Zr2SnN [P6_3/mmc] by DFT (r2SCAN) → interband ε2 (0.5 eV) 42, interband ε2 (0.75 eV) 43, interband ε2 (1 eV) 39, interband ε2 (1.25 eV) 20, interband ε2 (1.5 eV) 16, interband ε2 (2 eV) 19
Hg3MnS2F6 [P-3m1] by r2SCAN+U+rVV10 → net moment 0.25 μB per atom
Cu3Co9O16 [C222] by r2SCAN+U → energy above hull 5 meV/atom, density 6.23 g/cm³
La2GeI2 [P-3m1] by hybrid DFT (HSE06) → calculated least direct gap 0.74 eV, calculated band gap with spin-orbit coupling 0.55 eV, calculated least direct gap with spin-orbit coupling 0.72 eV
ScVFe2 [P4/mmm] by DFT (r2SCAN) → energy of formation -0.01 eV per atom
Ge2PoO6 [P-31m] by DFT (r2SCAN) → electron density of states mass 1.1 m_e, effective density of conduction states at 300 K 3e+19 per cm³, distance to the next conduction band 0.09 eV, hole mass 0.63 m_e, hole density of states mass 0.98 m_e, effective density of valence states at 300 K 2.4e+19 per cm³
Y2GeSi2 [Immm] by DFT (r2SCAN) → elastic constant (C11) 137 GPa, elastic constant (C12) 41.2 GPa, elastic constant (C13) 62.9 GPa, elastic constant (C22) 127 GPa, elastic constant (C23) 47.5 GPa, elastic constant (C33) 194 GPa
qtz-C8H4F6N4Zn by r2SCAN with spin–orbit coupling → valence spin splitting 0.00 meV, conduction spin splitting 0.00 meV
Cs3Cd2SnCl9 [P-3m1] by r2SCAN+rVV10 → distance to the next valence band 1.92 eV
In2GaCrCl6 [R-3] by r2SCAN+U+rVV10 → hole mass (in the ab plane) 2.8 m_e, hole mass (along c) 1.2 m_e
Cs2Li2B2P4O15 [P-1] by DFT (r2SCAN) → mean Bader charge (Cs) 0.92 e, mean Bader charge (Li) 0.91 e, mean Bader charge (B) 2.46 e, mean Bader charge (P) 3.87 e, mean Bader charge (O) -1.61 e
RbFe2AuBr8 [P-1] by hybrid DFT (HSE06) → calculated band gap 2.34 eV